Simulation summary

## alpha-alumina, sodium atom occupying an aluminum lattice site (NaAl), spin-polarized, total moment 3 μB at charge state +1 and 2 μB at charge state 0
HISS results
remark: the spin is unsure; the carrier changes its orbital on the way; such barriers missed their lab check, and real ones can be far lower
classical hole trapping barrier from configuration-coordinate potential energy curves, defect charge 0 before capture: 0.01 eV
Marcus barrier for valence-band hole capture by the 0 charge state: 0.01 eV

## c-boron nitride, nitrogen antisite on the boron site (NB), spin-polarized, total moment 1 μB at charge state -1 and 0 μB at charge state -2, not the lowest-energy structure but a metastable one at charge state -1
HSE06 results
configuration coordinate displacement ΔQ for the -1/-2 transition: 0.96 amu^½ Å
largest atomic displacement between the -1 and -2 charge states: 0.16 Å

## H-terminated Si(100)-(2×1) (one H per dimer atom), band of the rock of CH3 bonded to N (mixed with the antisymmetric deformation of CH3 bonded to N; the highest in wavenumber of 3 such; one mode per cell) at the reacting site after the step Si-H* + Mo(NtBu)2(NMe2)2 → Si-Mo(NtBu)2(NMe2)* + HNMe2, simulation cell of 1.2 nm²
rev-vdW-DF2 results
remark: not checked against measurements; the product may have lower forms
IR intensity per cell from the dynamic dipole normal to the surface: 5.1 km/mol

## reaction Hf(MeCp)2(NH)* → Hf(MeCp)(NH)* + (MeCp)* on Hf/N-terminated HfN(100)
optB88-vdW//rev-vdW-DF2 results
remark: the same calculation in rev-vdW-DF2 missed its lab check; an adsorbate's ring lies on the surface, and has nearly left its metal
E_a from the adsorbed reactant: 0.18 eV

## AlN (aluminum nitride), vacancy–silicon defect pair (VAl–SiAl), charge -1, spin 1/2, about C1 symmetry, nucleus: N with 3 Al at 1.87 to 1.88 Å, with the most spin
DD-PBE0 on HSE06 geometries results
¹⁴N isotropic hyperfine coupling constant: 29.0 MHz
dipolar hyperfine coupling T of ¹⁴N (A∥ = A_iso + 2T): 37.4 MHz
¹⁴N nuclear quadrupole coupling constant: 5.51 MHz
spin-up minus spin-down electron count in the atom's Voronoi cell: 0.827 electrons

## Cl/Ge(001)-(2×1), reaction Si2H6(g) + Cl* → SiH3* + SiH3Cl(g) (exchange with a surface group; the two bonds swap partners) at a surface Ge atom, surface supercell of 2.56 nm²
transition-state theory on RPBE//r2SCAN+rVV10 results
remark: not checked against measurements
log10 of the number of barrier crossings per second per free site from the gas at 1 Torr, 300 °C: -23.4
log10 of the number of barrier crossings per second per free site from the gas at 1 Torr, 400 °C: -19.6
log10 of the number of barrier crossings per second per free site from the gas at 1 Torr, 500 °C: -16.9

## Ru in P63/mmc, ordered alloy with Te on 1 of 16 Ru sites, neutral Ru15Te cell of symmetry P-6m2, in tension along [0001], other stresses relaxed
r²SCAN results
remark: run without spin, though a magnetic state lies lower at the highest stress
relative change in volume ΔV/V_0 under 11.2% tensile strain: 6.8 %
relative change in volume ΔV/V_0 under 12.5% tensile strain: 7.5 %
relative change in volume ΔV/V_0 under 15% tensile strain: 8.9 %

## (101) surface of α-cristobalite SiO2 with 4.9 Q³ silanols/nm², band of the O-H stretch of weakly hydrogen-bonded OH bonded to Si (the lower in wavenumber of 2 such; one mode per cell) at the reacting site before the step Hf-O-H* + TiCl4 → Hf-O-TiCl3* + HCl (earlier: HfCl4 binds at O-H and loses Cl as HCl, then H2O replaces the grafted group's Cl with OH, releasing HCl (three times)), simulation cell of 1.6 nm²
rev-vdW-DF2 results
mean bond distance of the stretching bonds: 0.981 Å

## polar orthorhombic (Pca21) HfO2 with Mg on 6.25% of the cation sites and compensating vacancies on 3.12% of the O sites, film orientation (001), biaxial strain -2%, alloy model: one Hf30Mg2O62 SQS, domain state: single, tensor axes: 1 = long axis, 3 = P direction from the fluorite reference
PBEsol results
remark: not checked against measurements
piezoelectric charge constant d33,f of a clamped film, perpendicular to the film plane: -0.12 pm/V

## regular Si-Si bond with added OH near the interface of nitrided SiO2 on Si(001), 1.2 Å deep in Si, measured from interface 1
r²SCAN results
remark: one site in one model; shallow levels aren't counted; a lower structure may be missing
defect charge stable across the Si bandgap: 1 e

## MoOBr adsorbed on Si-terminated Mo3Si(110) precovered with 17.7 Si per nm², 1.35 nm² cell
optB88-vdW//rev-vdW-DF2 results
remark: the same calculation in rev-vdW-DF2 missed its lab check on clean surfaces; the surface itself rearranges; the search may have missed a lower arrangement of the layer
E_ads (negative if bound): -5.16 eV
ΔE_ads relative to the clean surface (positive = weaker adsorption): 0.01 eV

## wurtzite GaN in P63mc, B on Ga's site next to Li on Ga's site, net spin 1 μB at charge +1 and 0 μB at charge 0, in a metastable form at charge +1
DD-r2SCAN results
remark: the same atoms are lower as another defect; from an extrapolated curve; such barriers missed their lab check, and real ones can be far lower
Marcus barrier for electron capture in charge state +1: 2.00 eV
classical hole trapping barrier from configuration-coordinate potential energy curves, defect charge 0 before capture: 0.00 eV
Marcus barrier for valence-band hole capture by the 0 charge state: 0.01 eV

## amorphous InGaZnO_x (In/Ga/Zn molar ratio 1/3/6), O atom (of those within 4 Å) whose 1s level changes most at an O vacancy (charge +2)
r2SCAN with half a core hole results
remark: such values missed their lab check; a learned potential made the glass; some sites aren't minima in HSE06; most sites include a lasting rearrangement of the glass
mean O K-edge absorption onset over 37 sites (cross-section threshold 0.25 Mb, 1 eV broadening, calibrated to the measured ZnO peak): 532.00 eV
lower end of the range of oxygen K-edge onsets across 37 sites (defined at 0.25 Mb, 1 eV spectral broadening, energy axis calibrated with the measured ZnO peak): 531.02 eV
max E_onset of the O K edge (37 sites, σ_abs = 0.25 Mb, broadening 1 eV, aligned to exp. ZnO peak): 532.77 eV
1σ scatter of the O K-edge XAS onset over 37 sites: 0.49 eV
mean O K-edge onset energy of the 4 sites coordinated by 2 Ga and 1 Zn (at a cross section of 0.25 Mb, 1 eV broadening, aligned to the experimental ZnO peak): 532.38 eV
mean O K-edge onset energy of the 3 sites coordinated by 2 Ga and 2 Zn (at a cross section of 0.25 Mb, 1 eV broadening, aligned to the experimental ZnO peak): 532.38 eV

## InP (indium phosphide), vacancy–silicon defect pair (VP–SiIn), charge +1, spin 1/2, about Cs symmetry, nucleus: P with 4 In at 2.55 to 2.57 Å, 6.28 Å from the atom with the most spin, mean of 2 alike
PBEsol on HSE06 geometries results
remark: the isotropic part lacks core polarization; in a test radical the isotropic part was over 25% off the all-electron value
isotropic component of the phosphorus-31 hyperfine tensor: 40.3 MHz
³¹P anisotropic hyperfine coupling constant b (A∥ = a + 2b): 6.31 MHz

## amorphous In-Ga-Zn oxide (In:Ga:Zn = 4:1:1), O atom (bonded to 1 In, 1 Ga and 1 Zn; 3.70 Å from the defect) at an O vacancy (charge +2; the missing O was bonded to 2 In and 1 Zn; nearest metals Zn at 1.9 Å, In at 1.9 Å, In at 2.3 Å, In at 3.1 Å and In at 3.2 Å)
r²SCAN results
remark: not checked against measurements; a learned potential made the glass; without the cell's charged background, about 0.2 eV higher per unit of positive charge; with the core hole its sign may differ
initial-state O 1s core-level binding energy shift relative to the O average in the defect-free film: 0.20 eV
initial-state ΔBE(O 1s) vs. the same atom without the defect: 0.21 eV

## baddeleyite-type hafnium oxide, hydrogen–niobium defect pair (H_i–Nb_Hf), charge -1, spin 1/2, about C1 symmetry, nucleus: O with 3 Hf at 2.08 to 2.22 Å, 1 H at 2.14 Å and 1 Nb at 2.18 Å, 2.18 Å from the atom with the most spin
HSE06 results
smallest-magnitude principal value of the ¹⁷O hyperfine tensor: -2.07 MHz
oxygen-17 hyperfine interaction tensor eigenvalue with the middle absolute value: 5.91 MHz
principal component of A(¹⁷O) with the largest absolute value: 7.87 MHz
core spin-polarisation contribution to A_iso(¹⁷O): 0.91 MHz